formula  system  method  remark  segregation energy from a substitutional site in bulk TiSi2 (negative if bound) [eV]
Ti-site Si at the (113) twin boundary in the C54 phase of TiSi2  substituting on the most open Ti site, one antisite atom per 0.72 nm², with a the shortest axis and c the longest  r2SCAN meta-GGA  not checked against measurements; the antisite atom relaxes over 1 Å off that site  -1.78